Calculated properties

DD-PBE0 on HSE06 geometries predicts that Fe on B's site in BN in F-43m (charge -1, spin 2, about D2d symmetry, nucleus: B with 4 N at 1.56 to 1.57 Å, 3.61 Å from the atom with the most spin, mean of 6 alike) has an isotropic component of the boron-11 hyperfine interaction of -0.06 MHz, a dipolar hyperfine coupling T of ¹¹B (A∥ = a$_{iso}$ + 2T) of 0.53 MHz, a nuclear quadrupole coupling constant of ¹¹B of -0.17 MHz and an integrated spin magnetization in the atom's Voronoi volume of 0.000 electrons.